Computed values

Within r²SCAN, AcSc15Te16 (space group P-3m1) is found to have a crystallographic density D$_x$ of 5.74 g/cm3, an energy above the convex hull of competing phases of 36 meV per atom, an E$_{coh}$ per atom of 4.45 eV per atom and a density of states at the Fermi energy of 0.67 per eV per atom.